When Ni2CuIn (space group P4/mmm) is calculated with r2SCAN, the product of resistivity and electron mean free path in the ab plane is 20.48 10⁻¹⁶ Ω m² and the out-of-plane (c-axis) ρλ product is 10.87 10⁻¹⁶ Ω m². When MgHf2Zr (space group P4mm) is calculated with r2SCAN, the product of resistivity and electron mean free path in the ab plane is 11.59 10⁻¹⁶ Ω m² and the out-of-plane (c-axis) ρλ product is 19.16 10⁻¹⁶ Ω m². We ran PBEsol on ScSb (space group P63/mmc) (at 1 GPa) and found that its product of resistivity and electron mean free path in the ab plane is 33.85 10⁻¹⁶ Ω m² and its out-of-plane (c-axis) ρλ product is 52.45 10⁻¹⁶ Ω m². We ran r2SCAN on TiCoAgCu (space group P4mm) (at 2 GPa) and found that its product of resistivity and electron mean free path in the ab plane is 10.51 10⁻¹⁶ Ω m² and its out-of-plane (c-axis) ρλ product is 11.81 10⁻¹⁶ Ω m². When VMoP2 (space group P-3m1) is calculated with r2SCAN, the product of resistivity and electron mean free path in the ab plane is 18.27 10⁻¹⁶ Ω m² and the out-of-plane (c-axis) ρλ product is 10.35 10⁻¹⁶ Ω m². We ran PBEsol on Sr2PdAgP2 (space group P-6m2) and found that its product of resistivity and electron mean free path in the ab plane is 18.43 10⁻¹⁶ Ω m², its out-of-plane (c-axis) ρλ product is 9083 10⁻¹⁶ Ω m², its Poisson's ratio (Voigt–Reuss–Hill average) is 0.273, its polycrystalline longitudinal elastic wave velocity vl is 4.695 km/s, its transverse elastic wave velocity in the polycrystal is 2.622 km/s and its elastic Debye temperature θD is 310.2 K. When La2GaSe (space group R-3m) is calculated with PBEsol, the product of resistivity and electron mean free path in the ab plane is 19.40 10⁻¹⁶ Ω m², the out-of-plane (c-axis) ρλ product is 37.29 10⁻¹⁶ Ω m², the Poisson's ratio (Voigt–Reuss–Hill average) is 0.306, the polycrystalline longitudinal elastic wave velocity vl is 3.992 km/s, the transverse elastic wave velocity in the polycrystal is 2.112 km/s and the elastic Debye temperature θD is 229.7 K. When Ir3Rh (space group P4/mmm) is calculated with r2SCAN, the product of resistivity and electron mean free path in the ab plane is 3.971 10⁻¹⁶ Ω m² and the out-of-plane (c-axis) ρλ product is 4.345 10⁻¹⁶ Ω m². When PtRh3 (space group P4/mmm) (on the lattice of PtAu3) is calculated with r2SCAN, the product of resistivity and electron mean free path in the ab plane is 4.443 10⁻¹⁶ Ω m² and the out-of-plane (c-axis) ρλ product is 5.964 10⁻¹⁶ Ω m². We ran r2SCAN on Rh2CuSi (space group P4/mmm) and found that its product of resistivity and electron mean free path in the ab plane is 11.15 10⁻¹⁶ Ω m² and its out-of-plane (c-axis) ρλ product is 14.80 10⁻¹⁶ Ω m². We ran vdW-DF-cx on Sc2Y (space group P6/mmm) and found that its product of resistivity and electron mean free path in the ab plane is 11.31 10⁻¹⁶ Ω m² and its out-of-plane (c-axis) ρλ product is 9.051 10⁻¹⁶ Ω m². We ran N12 on AuAg2Sn (space group P4/mmm) and found that its product of resistivity and electron mean free path in the ab plane is 9.459 10⁻¹⁶ Ω m² and its out-of-plane (c-axis) ρλ product is 10.11 10⁻¹⁶ Ω m². When IrRh2 (space group P-3m1) is calculated with PBEsol, the product of resistivity and electron mean free path in the ab plane is 3.574 10⁻¹⁶ Ω m² and the out-of-plane (c-axis) ρλ product is 4.345 10⁻¹⁶ Ω m². We ran r2SCAN on WNbSi2 (space group P4mm) and found that its product of resistivity and electron mean free path in the ab plane is 12.70 10⁻¹⁶ Ω m² and its out-of-plane (c-axis) ρλ product is 44.78 10⁻¹⁶ Ω m². We ran PBEsol on CaZnSi2 (space group R-3m) (on the lattice of CaZnGa2) and found that its product of resistivity and electron mean free path in the ab plane is 8.939 10⁻¹⁶ Ω m² and its out-of-plane (c-axis) ρλ product is 30.03 10⁻¹⁶ Ω m². We ran PBEsol on BaPdInZn2 (space group I4mm) and found that its product of resistivity and electron mean free path in the ab plane is 14.83 10⁻¹⁶ Ω m², its out-of-plane (c-axis) ρλ product is 13.98 10⁻¹⁶ Ω m², its Poisson's ratio (Voigt–Reuss–Hill average) is 0.407, its polycrystalline longitudinal elastic wave velocity vl is 3.246 km/s, its transverse elastic wave velocity in the polycrystal is 1.288 km/s and its elastic Debye temperature θD is 153.1 K. We ran r2SCAN on AlB (space group R3m) and found that its product of resistivity and electron mean free path in the ab plane is 10.71 10⁻¹⁶ Ω m² and its out-of-plane (c-axis) ρλ product is 7.854 10⁻¹⁶ Ω m². When hexagonal MoP is calculated with r2SCAN, the product of resistivity and electron mean free path in the ab plane is 13.04 10⁻¹⁶ Ω m² and the out-of-plane (c-axis) ρλ product is 9.282 10⁻¹⁶ Ω m². When PtAgCu (space group I4mm) is calculated with PBEsol, the product of resistivity and electron mean free path in the ab plane is 7.443 10⁻¹⁶ Ω m², the out-of-plane (c-axis) ρλ product is 11.87 10⁻¹⁶ Ω m², the Poisson's ratio (Voigt–Reuss–Hill average) is 0.355, the polycrystalline longitudinal elastic wave velocity vl is 4.264 km/s, the transverse elastic wave velocity in the polycrystal is 2.021 km/s and the elastic Debye temperature θD is 278.9 K. We ran r2SCAN on ordered CoGa0.5Al0.5 (space group P4/mmm) and found that its product of resistivity and electron mean free path in the ab plane is 16.21 10⁻¹⁶ Ω m² and its out-of-plane (c-axis) ρλ product is 20.88 10⁻¹⁶ Ω m². When Y2SbTe (space group P4/mmm) is calculated with r2SCAN, the product of resistivity and electron mean free path in the ab plane is 19.74 10⁻¹⁶ Ω m² and the out-of-plane (c-axis) ρλ product is 20.43 10⁻¹⁶ Ω m². We ran PBEsol on ScZrIn (space group P6_3/mmc) and found that its product of resistivity and electron mean free path in the ab plane is 18.45 10⁻¹⁶ Ω m², its out-of-plane (c-axis) ρλ product is 6.385 10⁻¹⁶ Ω m², its Poisson's ratio (Voigt–Reuss–Hill average) is 0.283, its polycrystalline longitudinal elastic wave velocity vl is 4.844 km/s, its transverse elastic wave velocity in the polycrystal is 2.664 km/s and its elastic Debye temperature θD is 316.7 K. We ran WC on fcc Pt (+2% uniaxial strain along [001]) and found that its product of resistivity and electron mean free path in the ab plane is 3.479 10⁻¹⁶ Ω m², its out-of-plane (c-axis) ρλ product is 3.555 10⁻¹⁶ Ω m², its strain energy Es is 2.713 meV per atom and its stress along the uniaxial loading direction (positive for tension) is 2.416 GPa. When Al2PtPd (space group P4/mmm) is calculated with PBEsol, the product of resistivity and electron mean free path in the ab plane is 8.279 10⁻¹⁶ Ω m², the out-of-plane (c-axis) ρλ product is 8.386 10⁻¹⁶ Ω m² and the Poisson's ratio (Voigt–Reuss–Hill average) is 0.390. We ran SOGGA on Ni3Sn (space group I4/mmm) and found that its product of resistivity and electron mean free path in the ab plane is 12.56 10⁻¹⁶ Ω m², its out-of-plane (c-axis) ρλ product is 6.008 10⁻¹⁶ Ω m² and its total-energy difference E − E_Pm-3m is 23.33 meV per atom. When PtCu2In (space group P4/mmm) is calculated with r2SCAN, the product of resistivity and electron mean free path in the ab plane is 8.910 10⁻¹⁶ Ω m² and the out-of-plane (c-axis) ρλ product is 10.23 10⁻¹⁶ Ω m². We ran r2SCAN on YHfZr2 (space group P4/mmm) and found that its product of resistivity and electron mean free path in the ab plane is 7.515 10⁻¹⁶ Ω m² and its out-of-plane (c-axis) ρλ product is 8.431 10⁻¹⁶ Ω m². When BaPdInAl2 (space group I4mm) is calculated with PBEsol, the product of resistivity and electron mean free path in the ab plane is 12.31 10⁻¹⁶ Ω m², the out-of-plane (c-axis) ρλ product is 20.21 10⁻¹⁶ Ω m², the Poisson's ratio (Voigt–Reuss–Hill average) is 0.303, the polycrystalline longitudinal elastic wave velocity vl is 4.175 km/s, the transverse elastic wave velocity in the polycrystal is 2.221 km/s and the elastic Debye temperature θD is 258.9 K. We ran vdW-DF3-opt2 on Pd2CuIn (space group P4/mmm) and found that its product of resistivity and electron mean free path in the ab plane is 22.47 10⁻¹⁶ Ω m² and its out-of-plane (c-axis) ρλ product is 12.95 10⁻¹⁶ Ω m². We ran r2SCAN on MgZrGa2 (space group P4/mmm) and found that its product of resistivity and electron mean free path in the ab plane is 15.51 10⁻¹⁶ Ω m² and its out-of-plane (c-axis) ρλ product is 13.80 10⁻¹⁶ Ω m². When SnGePAs (space group R3m) is calculated with r2SCAN, the product of resistivity and electron mean free path in the ab plane is 12.97 10⁻¹⁶ Ω m² and the out-of-plane (c-axis) ρλ product is 49.40 10⁻¹⁶ Ω m². We ran PBEsol on MgZr2Au (space group P4mm) (on the lattice of MgZr2Rh) and found that its product of resistivity and electron mean free path in the ab plane is 16.30 10⁻¹⁶ Ω m² and its out-of-plane (c-axis) ρλ product is 14.48 10⁻¹⁶ Ω m².